Computed values

Within CHGNet 0.3.0+D3(BJ) (machine-learned potential), hexabromodisilane (No. 12) (+2.25% shear strain between [100] and [010]) (remark: without LO-TO splitting) is found to have a highest Γ-point phonon frequency of 426 cm^-1.